First-principles data

DyCu31O48 in No. 146
functional: r²SCAN+U
formation energy from the elements: -0.57 eV/atom

Zn(NO3)2 in Pa-3
functional: HSE06
formation energy from the elements: -0.52 eV/atom
experimental value: formation enthalpy -483.7 kJ/mol (298 K)

Cs4Ga3BTe8 in No. 9
functional: r²SCAN+rVV10
formation energy from the elements: -0.76 eV/atom

Sr13Ca27Al2P28 in P3
functional: LAK
formation energy from the elements: -1.24 eV/atom